Relaxed structures from a DFT study of the etch step *OH + *OH → *O + H2O(g) (H2O forming from OH and a neighbouring OH; once the site has reacted with 2 HF) on bare monoclinic ZrO2(-111)

They can include metastable forms and reference structures, such as a clean host or a free molecule. Learned potentials proposed many of the starting structures, and made any amorphous part.

A slab (FHO72Zr36), relaxed in r2SCAN+rVV10 with the first 36 atoms held:
110
Lattice="11.9703 0 0 -4.9808 11.1149 0 0 0 22.5" pbc="T T F"
O 8.003 3.232 6
O 2.352 6.937 6
O -3.298 10.642 6
O 10.682 0.442 6.446
O 5.031 4.147 6.446
O -0.619 7.852 6.446
O 4.436 0.532 6.537
O -1.214 4.237 6.537
O 5.106 7.942 6.537
O 8.232 0.659 6.927
Zr 9.528 2.347 6.899
O 2.582 4.364 6.927
Zr 3.877 6.052 6.899
O -3.069 8.069 6.927
Zr -1.773 9.757 6.899
O 1.8 2.027 7.142
O 8.12 5.732 7.142
O 2.47 9.437 7.142
Zr 3.832 2.599 7.155
Zr -1.819 6.304 7.155
Zr 4.501 10.009 7.155
Zr 6.307 0.128 7.431
Zr 0.589 0.353 7.428
Zr 0.657 3.833 7.431
Zr 6.909 4.058 7.428
Zr 6.976 7.538 7.431
Zr 1.258 7.763 7.428
O 5.876 2.143 7.948
O 0.226 5.848 7.948
O 6.546 9.553 7.948
O -0.562 2.257 8.149
O 5.758 5.962 8.149
O 0.108 9.667 8.149
O 8.593 3.098 8.498
O 2.943 6.803 8.498
O -2.708 10.508 8.498
O 3.768 2.958 9.141
O -1.885 6.643 9.131
O 4.442 10.352 9.144
O 6.695 0.207 9.516
O 1.039 3.896 9.513
O 7.356 7.629 9.505
O 0.25 0.306 9.734
O 6.561 4.005 9.734
O 0.914 7.718 9.734
Zr 5.533 2.073 10.05
Zr -0.09 5.77 10.06
Zr 6.202 9.47 10.053
O 4.257 0.472 10.215
O 4.916 7.883 10.234
Zr -0.284 2.282 10.297
O -1.382 4.17 10.275
Zr 6.05 5.999 10.286
Zr 0.398 9.695 10.292
Zr 8.611 3.599 10.503
Zr 2.952 7.284 10.545
Zr -2.677 11.004 10.491
O 9.721 1.715 10.56
O 4.107 5.426 10.604
O -1.57 9.148 10.574
Zr -2.853 7.541 10.744
Zr 8.448 0.118 10.764
Zr 2.796 3.864 10.775
O 1.791 1.888 11.092
O 8.108 5.59 11.061
O 2.454 9.283 11.093
O 7.295 1.975 11.303
O 1.657 5.677 11.271
O -4.003 9.393 11.299
O -1.085 6.728 11.614
O 4.562 2.948 11.667
O 5.262 10.387 11.677
O 6.102 6.537 12.295
O 0.408 10.167 12.326
O -0.299 2.59 12.364
O 8.924 3.623 12.641
O -2.407 11.063 12.641
O 3.212 7.316 12.718
O 8.117 0.035 12.865
O 2.44 3.733 12.88
O -3.172 7.46 12.855
Zr 1.52 1.761 13.279
Zr 7.68 2.038 13.384
Zr 7.742 5.556 13.378
Zr 2.105 9.205 13.384
Zr -3.612 9.475 13.386
O -0.024 5.146 13.499
Zr 4.533 3.302 13.647
O 6.576 3.856 13.634
Zr 2.024 5.722 13.555
Zr -1.14 6.969 13.604
O 0.856 7.534 13.721
Zr 5.195 10.708 13.662
O 0.265 0.193 13.792
Zr -1.276 3.575 13.816
O 5.776 1.519 13.912
Zr 5.133 7.242 13.889
O 6.438 8.957 13.859
Zr -0.5 10.928 13.936
O 4.104 5.313 14.125
O 9.559 1.667 14.287
O -1.753 9.095 14.268
O 3.305 1.726 14.358
O -2.351 5.432 14.37
O 3.996 9.161 14.35
O 6.684 6.39 14.799
O 1.023 10.054 14.818
O 0.416 2.785 14.9
H 0.924 3.482 15.353
F 1.752 5.253 15.461

A slab (F2H2O72Zr36), relaxed in r2SCAN+rVV10 with the first 36 atoms held:
112
Lattice="11.9703 0 0 -4.9808 11.1149 0 0 0 22.5" pbc="T T F"
O 8.003 3.232 6
O 2.352 6.937 6
O -3.298 10.642 6
O 10.682 0.442 6.446
O 5.031 4.147 6.446
O -0.619 7.852 6.446
O 4.436 0.532 6.537
O -1.214 4.237 6.537
O 5.106 7.942 6.537
O 8.232 0.659 6.927
Zr 9.528 2.347 6.899
O 2.582 4.364 6.927
Zr 3.877 6.052 6.899
O -3.069 8.069 6.927
Zr -1.773 9.757 6.899
O 1.8 2.027 7.142
O 8.12 5.732 7.142
O 2.47 9.437 7.142
Zr 3.832 2.599 7.155
Zr -1.819 6.304 7.155
Zr 4.501 10.009 7.155
Zr 6.307 0.128 7.431
Zr 0.589 0.353 7.428
Zr 0.657 3.833 7.431
Zr 6.909 4.058 7.428
Zr 6.976 7.538 7.431
Zr 1.258 7.763 7.428
O 5.876 2.143 7.948
O 0.226 5.848 7.948
O 6.546 9.553 7.948
O -0.562 2.257 8.149
O 5.758 5.962 8.149
O 0.108 9.667 8.149
O 8.593 3.098 8.498
O 2.943 6.803 8.498
O -2.708 10.508 8.498
O 3.774 2.969 9.137
O -1.872 6.667 9.121
O 4.449 10.379 9.134
O 6.699 0.229 9.513
O 1.038 3.915 9.519
O 7.368 7.618 9.507
O 0.251 0.332 9.733
O 6.568 4.003 9.743
O 0.903 7.722 9.73
Zr 5.532 2.074 10.043
Zr -0.088 5.783 10.05
Zr 6.21 9.476 10.036
O 4.243 0.472 10.145
O -1.397 4.165 10.227
O 4.927 7.884 10.172
Zr -0.289 2.314 10.333
Zr 6.046 5.999 10.3
Zr 0.404 9.707 10.306
Zr 8.625 3.594 10.526
Zr 2.959 7.324 10.516
Zr -2.677 11.028 10.479
O 9.738 1.727 10.627
O 4.111 5.425 10.599
Zr -2.855 7.539 10.722
O -1.544 9.139 10.659
Zr 8.443 0.12 10.758
Zr 2.8 3.877 10.763
O 1.781 1.909 11.084
O 8.113 5.571 11.088
O 2.461 9.312 11.058
O 7.295 1.991 11.324
O 1.661 5.694 11.275
O -4 9.431 11.267
O -1.172 6.57 11.612
O 5.256 10.35 11.646
O 4.539 2.908 11.665
O 6.101 6.562 12.307
O 0.486 10.405 12.279
O -0.238 2.786 12.415
O 3.35 7.336 12.595
O -2.393 11.105 12.624
O 8.148 0.049 12.846
O 8.996 3.579 12.79
O -3.183 7.538 12.809
O 2.461 3.803 12.873
O 0.801 7.707 13.066
Zr 1.523 1.81 13.252
Zr -3.609 9.511 13.342
Zr 7.639 2.044 13.388
Zr 7.758 5.584 13.364
Zr 2.101 5.875 13.445
Zr 2.127 9.22 13.398
O 6.56 3.879 13.513
Zr -1.121 7.173 13.539
Zr 4.524 3.334 13.633
Zr 5.232 10.616 13.629
O 0.258 0.212 13.74
Zr 5.11 7.221 13.937
O 6.479 8.934 13.875
Zr -0.485 10.99 13.89
O 5.798 1.576 14.025
Zr -1.161 3.87 13.961
O 0.148 5.425 13.955
O 4.08 5.296 14.166
O -1.728 9.147 14.226
O 3.312 1.753 14.339
O -2.315 5.636 14.251
O 4.043 9.141 14.321
O 9.382 1.32 14.553
O 6.688 6.362 14.807
O 0.979 10.006 14.792
O 0.529 2.806 14.852
F 2.399 7.134 15.025
H 9.695 1.842 15.317
H 0.594 2.669 15.799
F 10.097 3.401 15.77

A slab (F2H2O72Zr36), relaxed in r2SCAN+rVV10 with the first 36 atoms held:
112
Lattice="11.9703 0 0 -4.9808 11.1149 0 0 0 22.5" pbc="T T F"
O 8.003 3.232 6
O 2.352 6.937 6
O -3.298 10.642 6
O 10.682 0.442 6.446
O 5.031 4.147 6.446
O -0.619 7.852 6.446
O 4.436 0.532 6.537
O -1.214 4.237 6.537
O 5.106 7.942 6.537
O 8.232 0.659 6.927
Zr 9.528 2.347 6.899
O 2.582 4.364 6.927
Zr 3.877 6.052 6.899
O -3.069 8.069 6.927
Zr -1.773 9.757 6.899
O 1.8 2.027 7.142
O 8.12 5.732 7.142
O 2.47 9.437 7.142
Zr 3.832 2.599 7.155
Zr -1.819 6.304 7.155
Zr 4.501 10.009 7.155
Zr 6.307 0.128 7.431
Zr 0.589 0.353 7.428
Zr 0.657 3.833 7.431
Zr 6.909 4.058 7.428
Zr 6.976 7.538 7.431
Zr 1.258 7.763 7.428
O 5.876 2.143 7.948
O 0.226 5.848 7.948
O 6.546 9.553 7.948
O -0.562 2.257 8.149
O 5.758 5.962 8.149
O 0.108 9.667 8.149
O 8.593 3.098 8.498
O 2.943 6.803 8.498
O -2.708 10.508 8.498
O 3.768 2.961 9.14
O -1.856 6.699 9.117
O 4.439 10.396 9.151
O 6.717 0.218 9.525
O 1.045 3.906 9.51
O 7.359 7.633 9.502
O 0.254 0.327 9.727
O 6.553 3.997 9.745
O 0.929 7.74 9.752
Zr 5.544 2.064 10.049
Zr 6.192 9.489 10.05
O 4.25 0.467 10.145
Zr -0.087 5.774 10.05
O -1.402 4.178 10.167
O 4.913 7.882 10.17
Zr -0.296 2.305 10.292
Zr 6.038 6.008 10.286
Zr 0.422 9.722 10.316
Zr 8.61 3.612 10.498
Zr 2.96 7.317 10.532
Zr -2.668 11.022 10.482
O 9.74 1.739 10.61
O 4.099 5.418 10.601
Zr -2.853 7.541 10.707
O -1.522 9.141 10.675
Zr 8.485 0.127 10.839
Zr 2.794 3.867 10.763
O 8.092 5.61 11.031
O 1.762 1.896 11.101
O 2.488 9.332 11.15
O 7.293 1.972 11.332
O 1.643 5.675 11.279
O -3.981 9.419 11.263
O -1.178 6.545 11.624
O 4.507 2.886 11.669
O 5.257 10.339 11.665
O 6.084 6.568 12.296
O 0.531 10.433 12.298
O -0.259 2.836 12.352
O 8.96 3.669 12.621
O 3.312 7.283 12.604
O -2.353 11.101 12.62
O -3.173 7.504 12.813
O 2.421 3.781 12.899
O 8.31 0.191 13.055
O 0.78 7.691 13.122
Zr 1.501 1.801 13.252
Zr 7.745 5.601 13.329
Zr -3.572 9.493 13.327
Zr 7.6 2.153 13.416
O 6.504 3.921 13.434
Zr 2.121 9.197 13.422
Zr 2.056 5.846 13.468
O 0.295 0.176 13.637
Zr 4.484 3.322 13.635
Zr -1.133 7.111 13.558
Zr -1.264 3.788 13.834
Zr 5.298 10.501 13.757
O 0.112 5.337 13.941
Zr 5.085 7.155 13.94
O 6.522 8.869 13.889
Zr -0.478 10.991 13.898
O 5.77 1.604 14.052
O 4.055 5.27 14.18
O -1.708 9.118 14.213
O -2.347 5.558 14.297
O 4.033 9.022 14.305
O 3.263 1.743 14.351
O 9.202 2.504 14.808
O 6.68 6.312 14.8
O 0.982 10.008 14.806
O 0.215 2.635 14.898
F 2.341 7.054 15.071
H 9.491 1.781 15.402
F 10.252 0.33 15.541
H -0.07 1.922 15.486

A slab (F2H2O72Zr36), relaxed in r2SCAN+rVV10 with the first 36 atoms held:
112
Lattice="11.9703 0 0 -4.9808 11.1149 0 0 0 22.5" pbc="T T F"
O 8.003 3.232 6
O 2.352 6.937 6
O -3.298 10.642 6
O 10.682 0.442 6.446
O 5.031 4.147 6.446
O -0.619 7.852 6.446
O 4.436 0.532 6.537
O -1.214 4.237 6.537
O 5.106 7.942 6.537
O 8.232 0.659 6.927
Zr 9.528 2.347 6.899
O 2.582 4.364 6.927
Zr 3.877 6.052 6.899
O -3.069 8.069 6.927
Zr -1.773 9.757 6.899
O 1.8 2.027 7.142
O 8.12 5.732 7.142
O 2.47 9.437 7.142
Zr 3.832 2.599 7.155
Zr -1.819 6.304 7.155
Zr 4.501 10.009 7.155
Zr 6.307 0.128 7.431
Zr 0.589 0.353 7.428
Zr 0.657 3.833 7.431
Zr 6.909 4.058 7.428
Zr 6.976 7.538 7.431
Zr 1.258 7.763 7.428
O 5.876 2.143 7.948
O 0.226 5.848 7.948
O 6.546 9.553 7.948
O -0.562 2.257 8.149
O 5.758 5.962 8.149
O 0.108 9.667 8.149
O 8.593 3.098 8.498
O 2.943 6.803 8.498
O -2.708 10.508 8.498
O 3.774 2.961 9.135
O -1.867 6.686 9.136
O 4.44 10.406 9.136
O 6.713 0.219 9.52
O 1.043 3.915 9.509
O 7.369 7.621 9.508
O 0.239 0.317 9.735
O 6.563 4.006 9.742
O 0.932 7.74 9.75
Zr 5.546 2.058 10.048
Zr -0.109 5.784 10.037
O 4.915 7.869 10.134
Zr 6.217 9.481 10.058
O 4.249 0.474 10.165
O -1.403 4.185 10.182
Zr -0.284 2.301 10.309
Zr 6.043 6.002 10.277
Zr 0.404 9.733 10.309
Zr 8.614 3.615 10.504
Zr 2.979 7.334 10.516
Zr -2.692 11.002 10.497
O 9.754 1.733 10.642
O 4.093 5.422 10.611
O -1.533 9.141 10.622
Zr 2.8 3.842 10.737
Zr 8.487 0.121 10.805
Zr -2.858 7.569 10.762
O 1.77 1.89 11.09
O 8.109 5.611 11.061
O 2.449 9.337 11.146
O 7.294 1.978 11.321
O 1.639 5.681 11.284
O -3.98 9.399 11.275
O 5.148 10.218 11.631
O 4.529 2.911 11.657
O -1.081 6.636 11.663
O -0.218 2.909 12.341
O 6.089 6.576 12.283
O 0.465 10.347 12.331
O 8.96 3.668 12.633
O 3.288 7.29 12.604
O -2.333 11.086 12.608
O 2.44 3.756 12.858
O -3.173 7.516 12.868
O 8.297 0.194 13.043
O 0.127 0.217 13.188
Zr 1.484 1.737 13.271
Zr 7.768 5.613 13.337
Zr 2.05 5.777 13.346
Zr 7.581 2.16 13.406
Zr 2.109 9.293 13.407
O 6.495 3.949 13.454
Zr -3.548 9.545 13.468
Zr 4.477 3.339 13.622
Zr -1.097 7.07 13.619
O 0.945 7.601 13.611
Zr 5.286 10.505 13.703
Zr -1.252 3.741 13.845
Zr 5.112 7.193 13.904
O 6.503 8.896 13.903
O 5.75 1.619 13.993
O 0.157 5.25 13.989
Zr -0.545 10.977 13.955
O -1.536 9.026 14.118
O 3.299 1.791 14.308
O 3.907 5.365 14.27
O -2.324 5.535 14.317
O 3.976 8.994 14.339
O 9.184 2.47 14.807
O 6.661 6.32 14.793
O 1.033 10.118 14.823
O 0.19 2.51 14.885
F -3.191 10.764 15.076
H 9.484 1.752 15.399
F 10.364 0.328 15.484
H -0.083 1.789 15.471

A slab (F2O71Zr36), relaxed in r2SCAN+rVV10 with the first 36 atoms held:
109
Lattice="11.9703 0 0 -4.9808 11.1149 0 0 0 22.5" pbc="T T F"
O 8.003 3.232 6
O 2.352 6.937 6
O -3.298 10.642 6
O 10.682 0.442 6.446
O 5.032 4.147 6.446
O -0.619 7.852 6.446
O 4.436 0.532 6.537
O -1.214 4.237 6.537
O 5.106 7.942 6.537
O 8.232 0.659 6.926
Zr 9.528 2.347 6.899
O 2.582 4.364 6.926
Zr 3.877 6.052 6.899
O -3.069 8.069 6.926
Zr -1.773 9.757 6.899
O 1.8 2.027 7.142
O 8.12 5.732 7.142
O 2.47 9.437 7.142
Zr 3.832 2.599 7.155
Zr -1.819 6.304 7.155
Zr 4.501 10.009 7.155
Zr 6.307 0.128 7.431
Zr 0.589 0.353 7.428
Zr 0.657 3.833 7.431
Zr 6.909 4.058 7.428
Zr 6.976 7.538 7.431
Zr 1.258 7.762 7.428
O 5.876 2.143 7.948
O 0.226 5.848 7.948
O 6.546 9.553 7.948
O -0.562 2.257 8.149
O 5.758 5.962 8.149
O 0.108 9.667 8.149
O 8.593 3.098 8.498
O 2.943 6.803 8.498
O -2.708 10.508 8.498
O 3.769 2.971 9.139
O -1.861 6.695 9.121
O 4.451 10.39 9.14
O 6.702 0.231 9.514
O 1.044 3.919 9.509
O 7.37 7.622 9.506
O 0.247 0.319 9.731
O 6.568 4.005 9.743
O 0.911 7.727 9.739
Zr 5.52 2.077 10.039
Zr 6.219 9.467 10.031
O 4.241 0.471 10.148
O -1.411 4.175 10.146
Zr -0.088 5.78 10.053
O 4.925 7.884 10.161
Zr -0.28 2.301 10.279
Zr 6.039 5.999 10.302
Zr 0.403 9.71 10.316
Zr 8.634 3.614 10.516
Zr 2.96 7.325 10.519
Zr -2.679 11.043 10.509
O 4.105 5.424 10.606
O 9.747 1.725 10.653
Zr -2.848 7.538 10.726
O -1.534 9.136 10.683
Zr 8.443 0.116 10.767
Zr 2.785 3.865 10.777
O 1.771 1.909 11.092
O 8.111 5.587 11.077
O 2.469 9.327 11.081
O 7.282 1.984 11.316
O 1.66 5.697 11.28
O -3.995 9.418 11.272
O -1.182 6.536 11.629
O 5.241 10.319 11.65
O 4.535 2.915 11.669
O -0.205 2.939 12.279
O 6.106 6.57 12.306
O 0.506 10.427 12.286
O 3.354 7.352 12.596
O -2.385 11.095 12.644
O 8.97 3.604 12.727
O -3.168 7.517 12.833
O 8.191 0.098 12.915
O 2.46 3.825 12.895
O 0.781 7.723 13.076
Zr 7.617 2.094 13.334
Zr -3.586 9.515 13.342
Zr 1.443 1.899 13.37
Zr 7.782 5.59 13.367
Zr 2.108 5.898 13.447
Zr 2.118 9.227 13.428
O 6.55 3.905 13.516
Zr 4.506 3.346 13.639
Zr -1.124 7.134 13.565
Zr 5.251 10.621 13.606
O 0.229 0.215 13.656
Zr -1.072 3.794 13.853
O 0.162 5.416 13.931
Zr 5.123 7.229 13.935
O 6.481 8.949 13.86
Zr -0.5 11.007 13.882
O 5.794 1.595 14.01
O 4.078 5.32 14.179
O -1.719 9.13 14.234
O 3.302 1.776 14.344
O -2.306 5.55 14.328
O 4.057 9.165 14.333
F 9.546 1.663 14.4
O 0.292 2.741 14.787
O 6.704 6.374 14.805
O 0.971 10.028 14.803
F 2.388 7.197 15.01

A slab (F2O71Zr36), relaxed in r2SCAN+rVV10 with the first 36 atoms held:
109
Lattice="11.9703 0 0 -4.9808 11.1149 0 0 0 22.5" pbc="T T F"
O 8.003 3.232 6
O 2.352 6.937 6
O -3.298 10.642 6
O 10.682 0.442 6.446
O 5.031 4.147 6.446
O -0.619 7.852 6.446
O 4.436 0.532 6.537
O -1.214 4.237 6.537
O 5.106 7.942 6.537
O 8.232 0.659 6.927
Zr 9.528 2.347 6.899
O 2.582 4.364 6.927
Zr 3.877 6.052 6.899
O -3.069 8.069 6.927
Zr -1.773 9.757 6.899
O 1.8 2.027 7.142
O 8.12 5.732 7.142
O 2.47 9.437 7.142
Zr 3.832 2.599 7.155
Zr -1.819 6.304 7.155
Zr 4.501 10.009 7.155
Zr 6.307 0.128 7.431
Zr 0.589 0.353 7.428
Zr 0.657 3.833 7.431
Zr 6.909 4.058 7.428
Zr 6.976 7.538 7.431
Zr 1.258 7.763 7.428
O 5.876 2.143 7.948
O 0.226 5.848 7.948
O 6.546 9.553 7.948
O -0.562 2.257 8.149
O 5.758 5.962 8.149
O 0.108 9.667 8.149
O 8.593 3.098 8.498
O 2.943 6.803 8.498
O -2.708 10.508 8.498
O 3.778 2.975 9.125
O -1.871 6.672 9.139
O 4.443 10.378 9.145
O 6.702 0.214 9.514
O 1.044 3.918 9.511
O 7.366 7.634 9.511
O 0.247 0.31 9.736
O 6.551 4.01 9.736
O 0.922 7.728 9.738
Zr -0.11 5.776 10.045
Zr 6.203 9.488 10.047
Zr 5.557 2.065 10.056
O 4.249 0.463 10.152
O -1.396 4.181 10.199
O 4.916 7.886 10.176
Zr -0.296 2.306 10.3
Zr 6.056 6.003 10.306
Zr 0.395 9.71 10.289
Zr 8.594 3.609 10.51
Zr 2.974 7.332 10.521
Zr -2.671 11.002 10.486
O 9.746 1.726 10.591
O -1.554 9.134 10.621
Zr 2.807 3.848 10.728
O 4.109 5.429 10.654
Zr 8.443 0.155 10.791
Zr -2.862 7.529 10.767
O 1.772 1.884 11.076
O 8.11 5.602 11.059
O 2.456 9.318 11.096
O 7.306 1.986 11.299
O 1.651 5.7 11.287
O -3.997 9.396 11.301
O 4.466 2.838 11.634
O -1.072 6.655 11.665
O 5.245 10.362 11.677
O 6.131 6.653 12.289
O 0.445 10.289 12.304
O -0.227 2.814 12.352
O 9.004 3.641 12.6
O -2.371 11.083 12.627
O 3.27 7.364 12.656
O 2.457 3.763 12.842
O 8.13 0.11 12.908
O -3.175 7.466 12.873
O 6.437 3.957 13.136
Zr 1.539 1.784 13.235
Zr 7.745 5.523 13.416
Zr 2.032 5.775 13.365
Zr 2.138 9.282 13.374
Zr -3.59 9.48 13.374
Zr 7.703 2.151 13.482
Zr 4.522 3.359 13.587
Zr -1.11 7.027 13.635
O 0.912 7.594 13.649
O 0.292 0.207 13.678
Zr 5.224 10.738 13.652
Zr -1.31 3.576 13.874
O 0.136 5.206 13.918
Zr 5.148 7.293 13.883
Zr -0.477 11.004 13.913
O 5.783 1.645 13.977
O 6.485 8.97 13.955
O 9.774 1.626 14.177
O 3.914 5.372 14.233
O -1.71 9.111 14.244
O 3.297 1.759 14.324
O -2.288 5.487 14.3
O 4.005 9.177 14.345
F 0.413 2.678 14.839
O 6.612 6.304 14.806
O 1.031 10.109 14.802
F 8.134 3.454 15.02

A slab (F2O71Zr36), relaxed in r2SCAN+rVV10 with the first 36 atoms held:
109
Lattice="11.9703 0 0 -4.9808 11.1149 0 0 0 22.5" pbc="T T F"
O 8.003 3.232 6
O 2.352 6.937 6
O -3.298 10.642 6
O 10.682 0.442 6.446
O 5.031 4.147 6.446
O -0.619 7.852 6.446
O 4.436 0.532 6.537
O -1.214 4.237 6.537
O 5.106 7.942 6.537
O 8.232 0.659 6.927
Zr 9.528 2.347 6.899
O 2.582 4.364 6.927
Zr 3.877 6.052 6.899
O -3.069 8.069 6.927
Zr -1.773 9.757 6.899
O 1.8 2.027 7.142
O 8.12 5.732 7.142
O 2.47 9.437 7.142
Zr 3.832 2.599 7.155
Zr -1.819 6.304 7.155
Zr 4.501 10.009 7.155
Zr 6.307 0.128 7.431
Zr 0.589 0.353 7.428
Zr 0.657 3.833 7.431
Zr 6.909 4.058 7.428
Zr 6.976 7.538 7.431
Zr 1.258 7.763 7.428
O 5.876 2.143 7.948
O 0.226 5.848 7.948
O 6.546 9.553 7.948
O -0.562 2.257 8.149
O 5.758 5.962 8.149
O 0.108 9.667 8.149
O 8.593 3.098 8.498
O 2.943 6.803 8.498
O -2.708 10.508 8.498
O 3.768 2.961 9.143
O -1.87 6.677 9.128
O 4.45 10.384 9.141
O 6.7 0.223 9.513
O 1.048 3.909 9.517
O 7.365 7.633 9.507
O 0.256 0.319 9.731
O 6.557 4.008 9.737
O 0.906 7.719 9.745
Zr 5.537 2.075 10.046
Zr 6.207 9.48 10.046
Zr -0.09 5.772 10.056
O 4.25 0.467 10.175
O -1.399 4.169 10.177
O 4.919 7.893 10.182
Zr -0.292 2.299 10.287
Zr 6.038 6.015 10.301
Zr 0.407 9.706 10.309
Zr 8.61 3.618 10.5
Zr 2.954 7.316 10.528
Zr -2.668 11.006 10.49
O 9.74 1.731 10.611
O 4.1 5.427 10.597
O -1.542 9.13 10.649
Zr -2.856 7.528 10.74
Zr 8.445 0.127 10.769
Zr 2.8 3.874 10.778
O 1.785 1.887 11.098
O 8.082 5.603 11.062
O 2.468 9.314 11.073
O 7.301 1.987 11.307
O 1.654 5.684 11.297
O -3.996 9.407 11.289
O -1.17 6.549 11.64
O 4.548 2.923 11.668
O 5.264 10.382 11.666
O -0.23 2.821 12.339
O 6.073 6.576 12.315
O 0.487 10.336 12.301
O 8.965 3.651 12.625
O 3.316 7.344 12.611
O -2.378 11.085 12.639
O 8.151 0.071 12.886
O 2.442 3.771 12.893
O -3.177 7.488 12.852
Zr 1.557 1.796 13.247
O 0.786 7.639 13.216
Zr 7.704 2.07 13.381
Zr 7.722 5.601 13.375
Zr 2.133 9.203 13.406
Zr -3.606 9.49 13.367
Zr 2.066 5.84 13.487
Zr 4.548 3.313 13.641
O 6.587 3.878 13.575
Zr -1.129 7.039 13.594
Zr 5.225 10.732 13.64
O 0.273 0.24 13.704
Zr -1.275 3.626 13.83
O 0.123 5.271 13.95
Zr 5.076 7.259 13.947
O 6.466 8.984 13.889
Zr -0.465 10.961 13.913
O 5.82 1.548 13.995
O 4.094 5.271 14.127
O -1.726 9.093 14.239
O 3.312 1.74 14.346
O 9.611 1.763 14.288
O -2.346 5.446 14.318
O 4.046 9.209 14.319
F 0.389 2.703 14.834
O 6.663 6.399 14.812
O 0.999 9.992 14.814
F 2.533 7.094 15.054

A slab (F2O71Zr36), relaxed in r2SCAN+rVV10 with the first 36 atoms held:
109
Lattice="11.9703 0 0 -4.9808 11.1149 0 0 0 22.5" pbc="T T F"
O 8.003 3.232 6
O 2.352 6.937 6
O -3.298 10.642 6
O 10.682 0.442 6.446
O 5.031 4.147 6.446
O -0.619 7.852 6.446
O 4.436 0.532 6.537
O -1.214 4.237 6.537
O 5.106 7.942 6.537
O 8.232 0.659 6.927
Zr 9.528 2.347 6.899
O 2.582 4.364 6.927
Zr 3.877 6.052 6.899
O -3.069 8.069 6.927
Zr -1.773 9.757 6.899
O 1.8 2.027 7.142
O 8.12 5.732 7.142
O 2.47 9.437 7.142
Zr 3.832 2.599 7.155
Zr -1.819 6.304 7.155
Zr 4.501 10.009 7.155
Zr 6.307 0.128 7.431
Zr 0.589 0.353 7.428
Zr 0.657 3.833 7.431
Zr 6.909 4.058 7.428
Zr 6.976 7.538 7.431
Zr 1.258 7.763 7.428
O 5.876 2.143 7.948
O 0.226 5.848 7.948
O 6.546 9.553 7.948
O -0.562 2.257 8.149
O 5.758 5.962 8.149
O 0.108 9.667 8.149
O 8.593 3.098 8.498
O 2.943 6.803 8.498
O -2.708 10.508 8.498
O 3.773 2.959 9.141
O -1.872 6.663 9.129
O 4.438 10.401 9.149
O 6.716 0.218 9.523
O 1.039 3.904 9.518
O 7.356 7.643 9.507
O 0.253 0.33 9.724
O 6.544 4 9.736
O 0.919 7.727 9.755
Zr 5.551 2.057 10.052
Zr -0.093 5.775 10.061
Zr 6.174 9.508 10.079
O 4.258 0.461 10.162
O -1.388 4.166 10.238
O 4.904 7.888 10.179
Zr -0.299 2.299 10.307
Zr 6.035 6.029 10.284
Zr 0.428 9.719 10.309
Zr 8.579 3.62 10.472
Zr 2.952 7.311 10.535
Zr -2.659 10.978 10.452
O 9.739 1.762 10.623
O 4.093 5.424 10.59
O -1.527 9.119 10.624
Zr -2.865 7.534 10.728
Zr 2.809 3.88 10.76
Zr 8.504 0.116 10.853
O 1.802 1.874 11.045
O 8.06 5.625 11.023
O 2.479 9.318 11.125
O 7.304 1.979 11.334
O 1.633 5.663 11.298
O -3.984 9.423 11.281
O 4.53 2.899 11.674
O -1.182 6.54 11.657
O 5.271 10.392 11.676
O 6.041 6.575 12.305
O 0.503 10.353 12.308
O -0.203 2.719 12.478
O 8.893 3.736 12.561
O 3.266 7.291 12.611
O -2.329 11.065 12.589
O -3.197 7.507 12.831
O 2.42 3.736 12.89
O 8.232 0.121 13.021
Zr 1.638 1.713 13.119
O 0.763 7.618 13.233
Zr 7.673 2.112 13.432
Zr 7.666 5.644 13.358
Zr 2.13 9.177 13.399
Zr -3.621 9.502 13.36
Zr 2.017 5.802 13.499
Zr 4.53 3.305 13.645
O 6.546 3.898 13.556
Zr -1.158 7.075 13.605
Zr -1.456 3.726 13.731
O 0.35 0.27 13.763
Zr 5.021 7.222 13.944
O 6.468 8.955 13.851
Zr 5.252 10.662 13.917
Zr -0.446 10.952 13.931
O 5.8 1.558 14.037
O 0.097 5.209 14.023
O 4.062 5.248 14.126
O -1.736 9.094 14.229
O -2.407 5.526 14.311
O 4.005 9.075 14.288
O 3.282 1.721 14.357
O 9.495 2.145 14.445
O 6.624 6.394 14.813
O 0.993 9.969 14.817
F 2.464 6.995 15.089
F 5.41 10.976 15.806
